V5NbC2N4 (No. 38) | SCAN+rVV10 | density of states within about 0.4 eV of the Fermi level 0.328 states/eV per atom
MoN (I4/mmm), on the lattice of CrN | HSE03 | density of states within about 0.4 eV of the Fermi level 0.597 states/eV per atom | highest zone-centre vibration of the computed cell 549.9 cm⁻¹
Ni4InSn7 (No. 215) | r2SCAN meta-GGA (remark: doubtful) | density of states within about 0.4 eV of the Fermi level 0.393 states/eV per atom | energy of mixing from NiSn2 and NiIn2 in the Fm-3m structure -16.39 meV/atom
Ti10CdIn (C2/m), -3% uniaxial strain along [100] | r2SCAN meta-GGA | density of states within about 0.4 eV of the Fermi level 1.242 states/eV per atom | energy relative to the unstrained cell 3.204 meV/atom | uniaxial stress, positive in tension -1.672 GPa
Mg2TaO3 (No. 164) | HSE06 hybrid DFT (remark: doubtful: a missing or small moment may come from starting with too little spin, or none) | density of states within about 0.4 eV of the Fermi level 0.114 states/eV per atom
TaMo2C3 (No. 187) | WC | density of states within about 0.4 eV of the Fermi level 0.399 states/eV per atom
fluorite-type LaH2 (Fm-3m) | DFT-LDA | density of states within about 0.4 eV of the Fermi level 0.308 states/eV per atom
W2TiMoTe8 (P3m1) | MS2 | density of states within about 0.4 eV of the Fermi level 0.224 states/eV per atom
PbGe5P6 (No. 8) | HSE06+D3(BJ) | density of states within about 0.4 eV of the Fermi level 0.056 states/eV per atom
InSnSb (No. 156) | PBEsol+D3(BJ) | density of states within about 0.4 eV of the Fermi level 0.370 states/eV per atom
Hf5ZrO6 (No. 174), +3% shear strain between [1-100] and [0001] | r2SCAN meta-GGA | density of states within about 0.4 eV of the Fermi level 0.043 states/eV per atom | energy relative to the unstrained cell 5.083 meV/atom | shear stress 4.332 GPa
FrRbSe4 (No. 12) | SG4 | density of states within about 0.4 eV of the Fermi level 0.424 states/eV per atom
Fe2CoSi (No. 119) | HSE12 | density of states within about 0.4 eV of the Fermi level 0.153 states/eV per atom | spin polarisation near the Fermi level 43.16 % | largest spin moment on one atom 3.231 μB
CoGe2 (cobalt digermanide) (No. 64), +5.4% shear strain between [001] and [100] | HISS | density of states within about 0.4 eV of the Fermi level 0.234 states/eV per atom | energy relative to the unstrained cell 9.550 meV/atom | shear stress 4.126 GPa
CdRh2In (R-3m), on the lattice of MnRh2In | WC | density of states within about 0.4 eV of the Fermi level 0.361 states/eV per atom
YLuSbTe (No. 12) | r2SCAN+D3(BJ)-ATM | density of states within about 0.4 eV of the Fermi level 0.384 states/eV per atom | energy of mixing from Y2SbTe and Lu2SbTe in the R-3m structure -0.199 meV/atom
La6AsP3Se2 (No. 5), +0.8% biaxial strain in the (100) plane | HISS+SOC | density of states within about 0.4 eV of the Fermi level 0.268 states/eV per atom | energy relative to the unstrained cell 1.465 meV/atom | mean in-plane stress, positive in tension 1.045 GPa
MgHfAsP (No. 10) | HISS | density of states within about 0.4 eV of the Fermi level 0.075 states/eV per atom | highest zone-centre vibration of the computed cell 316.6 cm⁻¹ | energy of mixing from MgHfAs2 and MgHfP2 in the R-3m structure 10.51 meV/atom
ScAgGa (No. 44) | optB86b-vdW | density of states within about 0.4 eV of the Fermi level 0.591 states/eV per atom
Pd2Ag2Al (No. 69) | DFT-LDA | density of states within about 0.4 eV of the Fermi level 0.275 states/eV per atom
GdSc4 (No. 139) | LDA (VWN) | density of states within about 0.4 eV of the Fermi level 1.740 states/eV per atom | largest spin moment on one atom 7.074 μB
PtPdCoNi3 (No. 160) | r2SCAN meta-GGA | density of states within about 0.4 eV of the Fermi level 1.055 states/eV per atom | spin polarisation near the Fermi level -75.53 % | highest zone-centre vibration of the computed cell 404.3 cm⁻¹ | largest spin moment on one atom 2.154 μB
Ta6Ag3Au (No. 38) | r2SCAN meta-GGA | density of states within about 0.4 eV of the Fermi level 0.559 states/eV per atom | highest zone-centre vibration of the computed cell 184.1 cm⁻¹ | energy of mixing from Ta3Au2 and Ta3Ag2 in the I4/mmm structure -6.721 meV/atom
Ni2AuZn (No. 12) | HISS | density of states within about 0.4 eV of the Fermi level 0.223 states/eV per atom | spin polarisation near the Fermi level 5.46 % | largest spin moment on one atom 0.938 μB